## cubic FeMn2Ge [F-43m]
HSE03 results
DOS within ~0.2 eV of EF: 0.516 states/eV per atom
spin polarization near EF: -64.80 %
highest spin moment of any atom: 4.167 μ_B

## tetragonal VNbSi [P4/nmm]
SCAN results
DOS within ~0.2 eV of EF: 0.501 states/eV per atom

## trigonal TiHf2Se3Te3 [P3m1]
TM results
DOS within ~0.2 eV of EF: 0.266 states/eV per atom

## MoOBr2I2 [C2/m], +1.5% biaxial strain in the (001) plane
MS-PBEl results
DOS within ~0.2 eV of EF: 0.242 states/eV per atom

## rhombohedral W4Ta [R-3m], ε_biax = +2% in the (11-20) plane
hybrid DFT (HSE06) results
DOS within ~0.2 eV of EF: 0.316 states/eV per atom
E(ε) − E(0): 18.32 meV per atom
average of the two in-plane principal stresses (tension taken as positive): 9.050 GPa

## trigonal MoRbTeO6 [P312], uniaxially strained by +0.5% along [0001]
OFR2 results
DOS within ~0.2 eV of EF: 0.197 states/eV per atom

## cubic Sc3LaS4 [Pm-3m], ε_biax = -1.5% in the (001) plane
DFT (r2SCAN) results
DOS within ~0.2 eV of EF: 0.549 states/eV per atom
E(ε) − E(0): 7.282 meV per atom
average of the two in-plane principal stresses (tension taken as positive): -4.037 GPa

## cubic NiCuH3 [Pm-3m], lattice fixed to that of LiNiH3
WC results
DOS within ~0.2 eV of EF: 0.153 states/eV per atom
highest spin moment of any atom: 0.000 μ_B